DFT results

TiNiGe (P-6m2); HSE06; ΔHf: -0.63 eV/atom
LaCuGe₃ (I4mm, #107); r²SCAN+rVV10; ΔHf: -0.46 eV/atom
Sc₃Ru₂Rh (P3̄m1, #164); PET-OMAD-S (machine-learned potential); ΔHf: -0.70 eV/atom
ordered InP₀.₂₅Sb₀.₇₅ (R3m, #160); rMS-RPBEl (remark: doubtful: it includes the strain energy of another functional's geometry); ΔHf: -0.10 eV/atom
Sr₂Pb₄Sb₃As (Cm, #8); LDA (remark: doubtful: it includes the strain energy of another functional's geometry); ΔHf: -0.46 eV/atom
Pd₄S (P4̄2₁c, #114); PET-MAD-S 1.6 (machine-learned potential); ΔHf: -0.24 eV/atom [experiment: formation enthalpy = -67 kJ/mol, or -0.139 eV/atom (298 K)]
HfTa₂Nb₃C₆ (P4mm, #99); PBEsol; ΔHf: -0.71 eV/atom
Ca₄LaYSe₆ (C2/m, #12); r²SCAN+SOC (remark: doubtful: it includes the strain energy of another functional's geometry); ΔHf: -2.24 eV/atom